Calculations on CaCs2H2Cl2 in #123 with LDA yield a conduction-band effective mass of 1.07 m_e.

With PBE, we obtain for NbTaLi2O6 in #146 (-0.75% (0001) biaxial strain) (remark: doubtful) a conduction-band effective mass of 2.47 m_e.

Calculations on Ta2O5 in Pbam with PBEsol yield a conduction-band effective mass of 0.69 m_e.

With LDA, we obtain for orthorhombic MgGeN2 (-3% (001) biaxial strain) a conduction-band effective mass of 0.28 m_e.

Calculations on MoWS4 in #187 (+3% (0001) biaxial strain) with optB88-vdW yield a conduction-band effective mass of 0.63 m_e.

Calculations on Ti2MgP2O10 in #14 (+2.25% shear, axes [010] and [100]) with PBEsol (remark: doubtful) yield a conduction-band effective mass of 3.21 m_e.

With r2SCAN+D3(BJ), we obtain for GaB5N6 in P-62m (-2.4% biaxial strain in the (11-20) plane) a conduction-band effective mass of 0.69 m_e.

With PBE+D3, we obtain for Li8SiGeO8 in #38 ([010] axis strained uniaxially by +0.5%) a conduction-band effective mass of 0.64 m_e.

With BLYP, we obtain for a sheet of VReS4 a conduction-band effective mass of 0.55 m_e.

Calculations on Ge3HfSn2O9 in P4mm (on the lattice of Ge3HfTi2O9) with rVV10 yield a conduction-band effective mass of 0.44 m_e.

With PBEsol, we obtain for HfTiPb2O6 in #38 (remark: doubtful) a conduction-band effective mass of 0.30 m_e.

With r2SCAN, we obtain for Al4PSbAs2 in #82 (+1.6% (110) biaxial strain) a conduction-band effective mass of 0.29 m_e.